Calculated properties

At the r²SCAN ΔSCF on r²SCAN+rVV10 geometries level, a surface Al atom (bonded to 3 O, and to N of the adsorbate; 0.3 Å above the adsorbate-free surface's top heavy atom) beside the adsorbed product of the step SiMe2(NMe2)2 → SiMe2(NMe2)* + NMe2* on pristine (0001) facet of α-phase Al2O3 (0.73 nm⁻² coverage) (remark: its lab check passed, but had no case like this; the product may have lower forms) shows an E_B(Al 2p3/2) − E_B(substrate Al 2p3/2) of -0.49 eV, an initial-state contribution to the Al 2p3/2 core-level shift relative to the substrate peak of -0.73 eV and a final-state (screening) contribution to the Al 2p3/2 binding energy shift from the substrate line of 0.24 eV.
At the RPBE ΔSCF on r²SCAN+rVV10 geometries level, a surface Al atom (bonded to 6 Ni and 3 Al, and to S of the adsorbate; 0.1 Å above the adsorbate-free surface's top heavy atom) beside intact adsorbed COS on clean NiAl(110) (1.08 nm⁻² coverage) (remark: its lab check passed, but had no case like this; at best metastable, as a reacted form is lower) shows an E_B(Al 2p3/2) − E_B(substrate Al 2p3/2) of 0.24 eV.
At the RPBE ΔSCF on r²SCAN+rVV10 geometries level, a surface Al atom (bonded to 6 Ru and 3 Al, and to C and Mo of the adsorbate; 0.1 Å below the adsorbate-free surface's top heavy atom) beside reacted Mo(CO)6 (split into C5MoO5 (on Al and Ru) and CO (on Al and Ru)) on clean RuAl(110) (1.00 nm⁻² coverage) (remark: its lab check passed, but had no case like this; other products may be lower) shows an E_B(Al 2p3/2) − E_B(substrate Al 2p3/2) of 0.67 eV.
At the RPBE ΔSCF on r²SCAN+rVV10 geometries level, an Al atom (in C3H9AlN; bonded to N, and to O and 2 Ru of the surface) of reacted AlH3(NMe3) (split into C3H11AlN (on O and Ru) and H (on Ru)) on Ru(0001), with a quarter layer of O in hcp hollows (2×2) (coverage 0.99 per nm²) (remark: not checked against measurements; other products may be lower) shows a core-level Al 2p3/2 binding-energy shift (relative to Al bonded to 3 H and N in gaseous AlH3(NMe3), after adding the adsorbate-free surface's work function) of -0.44 eV.
At the r²SCAN ΔSCF on r²SCAN+rVV10 geometries level, an Al atom (in C2H6Al; bonded to 2 C, and to 2 N of the surface) of the adsorbed product of the step N-H* + AlMe3 → N-AlMe2* + CH4 on AlN(10-10) slab with each top Al terminated by a single NH2 and each top N by a single H (1.08 nm⁻² coverage) (remark: not checked against measurements; the product may have lower forms) shows an Al 2p3/2 core-level shift vs. Al bonded to 3 C in gas-phase Al(CH3)3 of -2.14 eV, an initial-state part of the Al 2p3/2 shift (relative to Al bonded to 3 C in gaseous AlMe3) of -0.61 eV and a final-state (screening) part of the Al 2p3/2 shift (relative to Al bonded to 3 C in gaseous AlMe3) of -1.53 eV.
According to HSE06 ΔSCF on r²SCAN+rVV10 geometries, an Al atom (bonded to 3 Cl, and to 2 O of the surface) of intact adsorbed AlCl3 on hydroxylated monoclinic HfO2(-111) surface (2.3 terminal OH/nm², 2.3 bridging OH/nm²) (0.76 nm⁻² coverage) (remark: not checked against measurements) has a ΔE_B(Al 2p3/2) relative to Al bound to 3 Cl in AlCl3(g) of -3.06 eV.
According to PBEsol ΔSCF on r²SCAN+rVV10 geometries, an Al atom (in CH3Al; bonded to C, and to 2 O of the surface) of the adsorbed product of the step O-AlMe2* + H → O-AlMe* + CH4 (earlier: AlMe3 monomer binds at O-H and loses Me as CH4) on α-cristobalite SiO2(101) with 4.9 Q³ silanols/nm² (0.61 nm⁻² coverage) (remark: not checked against measurements; the product may have lower forms) has an Al 2p3/2 core-level shift vs. Al bonded to 3 C in gas-phase Al(CH3)3 of 0.12 eV.